Computed values

Within r2SCAN+rVV10, the band of the rock of CH2 bonded to C and Si (mixed with the rock of CH2 bonded to two C; one mode per cell) at the reacting site after the step O-H* + O-Si(nPr)Cl2* → (O)2Si(nPr)Cl* + HCl (earlier: Si(nPr)Cl3 binds at O-H and loses Cl as HCl) on amorphous SiO2 with 4.1 OH per nm² (1.5 nm² cell) (remark: such values missed their lab check in r2SCAN+rVV10; one small patch, and a learned potential made the glass; the product may have lower forms; less sure, as it couples to atoms that were held) is found to have a harmonic frequency of 677 cm⁻¹ and a ν̃_harm with H replaced by ²H of 522 cm⁻¹.
The band of the O-H stretch of hydrogen-bonded OH bonded to two Hf (the lower in wavenumber of 2 such; one mode per cell) at the reacting site after the step O-H* + Si2Cl6 → O-Si(SiCl3)Cl2* + HCl (SiCl3 = trichlorosilyl) on hydroxylated monoclinic HfO2(-111), with 2.3 terminal OH and 2.3 bridging OH per nm² (1.3 nm² cell) was studied in rev-vdW-DF2 (remark: such values missed their lab check in r2SCAN+rVV10; the product may have lower forms), where its harmonic frequency equals 3065 cm⁻¹.